orthorhombic PaFr3Se4 (Cmmm) / r2SCAN+rVV10 / E_hull 0.0 meV atom⁻¹ / calculated density 6.24 g/cm3 / formation energy with SOC -1.489 eV/atom
Sr3O2(PO4) (Cmc21) / DFT-r2SCAN / effective mass of electrons 3.90 m_e